{"formula": "non-crystalline SiO2 with 4.1 surface OH groups per square nanometer", "case": "reaction [C4H9O3P]H* + Hf(NMe2)4 → [C4H9O3P]Hf(NMe2)3* + HNMe2 (Hf(NMe2)4 = tetrakis(dimethylamido)hafnium) at a full inhibitor layer of butylphosphonic acid (bound by BuPO3H2 + OH* → PC4H10O3* + H2O; 3.4 per nm²), in-plane cell area 1.45 nm², pressure of the gas 10 Pa", "xc": "transition-state theory on optB88-vdW//r2SCAN+rVV10", "remark": "not checked against measurements; a chelated product may be lower; one patch of a glass that a learned potential made; the slab has a lower form; with estimated vibrations", "Arrhenius activation energy for desorption of the gaseous product at 250 °C [eV]": 0.59, "log10 k_des (k_des in s⁻¹) for the gaseous product at 250 °C": 11.1}
{"formula": "β-Si3N4(0001) with 6.0 OH and 6.0 NH per nm²", "case": "reaction O-H* + RuCpEt(CO)2 → O-Ru(C5H5)(CO)2* + C2H6 (RuCpEt(CO)2 = dicarbonyl(cyclopentadienyl)(ethyl)ruthenium), 1.50 nm² cell, gas at 10 Pa", "xc": "transition-state theory on optB88-vdW//r2SCAN+rVV10", "remark": "not checked against measurements; the slab has a lower form", "Arrhenius activation energy for desorption of the gaseous product at 250 °C [eV]": 0.25, "log10 k_des (k_des in s⁻¹) for the gaseous product at 250 °C": 11.7}
{"formula": "non-crystalline HfO2 with 6.7 surface OH groups per square nanometer", "case": "reaction O-H* + RuCpEt(CO)2 → O-RuEt(CO)2* + CpH (RuCpEt(CO)2 = dicarbonyl(cyclopentadienyl)(ethyl)ruthenium), in-plane cell area 1.19 nm², pressure of the gas 10 Pa", "xc": "transition-state theory on r2SCAN+rVV10", "remark": "not checked against measurements; one patch of a glass that a learned potential made", "Arrhenius activation energy for desorption of the gaseous product at 250 °C [eV]": 0.54, "log10 of the product desorption prefactor in s⁻¹ (250 °C)": 17.4, "log10 k_des (k_des in s⁻¹) for the gaseous product at 250 °C": 12.2}
{"formula": "amorphous Al2O3 with 7.2 OH per nm²", "case": "reaction Ru(tmm)(CO)3 → Ru(tmm)(CO)2* + CO (Ru(tmm)(CO)3 = tricarbonyl(trimethylenemethane)ruthenium), 1.11 nm² cell, gas at 10 Pa", "xc": "transition-state theory on optB88-vdW//r2SCAN+rVV10", "remark": "not checked against measurements; one patch of a glass that a learned potential made; the slab has a lower form", "Arrhenius activation energy for desorption of the gaseous product at 250 °C [eV]": 0.28, "log10 k_des (k_des in s⁻¹) for the gaseous product at 250 °C": 11.8}
{"formula": "amorphous TiO2 with 4.1 OH per nm²", "case": "reaction O-[C3H9Si]* + Ru(EtCp)2 → O-Ru(EtCp)* + [C3H9Si]EtCp (Ru(EtCp)2 = bis(ethylcyclopentadienyl)ruthenium) at a full inhibitor layer of (dimethylamino)trimethylsilane (bound by SiMe3(NMe2) + H* → SiC3H9* + C2H7N; 3.4 per nm²), 1.46 nm² cell, gas at 10 Pa", "xc": "transition-state theory on rev-vdW-DF2//r2SCAN+rVV10", "remark": "not checked against measurements; one patch of a glass that a learned potential made; with estimated vibrations", "Arrhenius activation energy for desorption of the gaseous product at 250 °C [eV]": 0.79, "log10 k_des (k_des in s⁻¹) for the gaseous product at 250 °C": 10.5}